{"formula": "thermal atomic layer deposition of NiSi on NiSi(010) (Ni/Si-terminated, axes b < a < c), doses NiCl2, SiHCl3, H2 in sequence", "case": "doses: 10 Pa for 2 s then 100 Pa for 10 s then 100 Pa for 10 s, with 5 s purges", "xc": "a mean-field microkinetic model on optB88-vdW//rev-vdW-DF2 (worse than guessing on published processes)", "remark": "this model missed its lab check; growth may be false or begin too cold, as the functionals may put it too far downhill; growth from the precursor alone may be false; saturation is unsure, as dense layers rebuild the surface; self-limited growth, off the film's composition; the amount may depend on the film's assumed reach", "net growth per cycle (GPC) of Ni at 400 °C [atoms/nm²]": 22, "net growth per cycle (GPC) of Si at 400 °C [atoms/nm²]": 12}